According to PBEsol, GaAlHgTe₂Se₂ (space group No. 1) has a hole effective mass (harmonic mean over directions) of 0.251 m0, a modulus of rigidity (Hill average) of 18.03 GPa, a Young's modulus (Voigt–Reuss–Hill average) of 45.63 GPa, a largest normal-mode wavenumber at the simulation cell's Brillouin-zone center of 355.3 1/cm, an excess enthalpy over a mechanical mixture of P1 HgGa₂Te₂Se₂ and P1 HgAl₂Te₂Se₂ of 2.752 meV atom⁻¹ and a polycrystalline Poisson's ratio ν (Hill average) of 0.265.
According to LDA, a neutral cobalt-on-indium antisite defect (Co_{In}) in In₃CoY₈ (space group No. 186) (24-atom supercell, elemental reference states) (remark: doubtful: it includes the strain energy of another functional's geometry) has an energy of formation of 2.28 eV.